Calculated properties

Q: What does binary-encounter-Bethe (BEB) theory on G0W0 levels//ωB97X-D3(BJ) give for gaseous Bi(NMe2) (name: (dimethylamido)bismuth) (remark: not checked against measurements; a ground state's spin is unsure)?
A: The electron-impact ionization rate coefficient (Maxwellian electrons, kT = 2 eV) is 1.3e-15 m³/s, the electron-impact ionization rate coefficient (Maxwellian electrons, kT = 3 eV) is 6.9e-15 m³/s, the electron-impact ionization rate coefficient (Maxwellian electrons, kT = 5 eV) is 3.1e-14 m³/s and the electron-impact ionization rate coefficient (Maxwellian electrons, kT = 10 eV) is 1.2e-13 m³/s.

Task: estimate the r²SCAN+rVV10//rev-vdW-DF2 result for the reaction Ni(CH2CHCH2)(Cp)* + H* → Ni(Cp)* + CH3CHCH2* on Al-terminated NiAl(100) (remark: this method puts whole depositions too far uphill).
Answer: reaction energy (each species adsorbed separately) -0.98 eV